When the O_{N}-V_{Ga} associate in wurtzite GaN in P6_3mc, No. 186 (charge +1, spin 3/2, about Cs symmetry, nucleus: N with 4 Ga at 1.94 to 1.96 Å, 2.98 Å from the atom with the most spin, mean of 2 alike) is calculated with hybrid DFT (HSE06) (remark: a state with opposed spins is lower; the ground state is unsure), the net p spin on the atom (in its PAW sphere) is 0.032 electrons.
We ran hybrid DFT (HSE06) on an Al_{Si} center in α-quartz O2Si in P3_221, No. 154 (charge 0, spin 1/2, about C1 symmetry, nucleus: O with 1 Si at 1.67 Å and 1 Al at 1.83 Å, with the most spin) (remark: HSE06, which gave the structure, may spread the hole too far) and found that its net p spin on the atom (in its PAW sphere) is 0.576 electrons.